Simulation summary

Ti3Nb3CN5 in P3m1 was studied in DFT (r2SCAN), where its volume equals 10.2 Å³ per atom.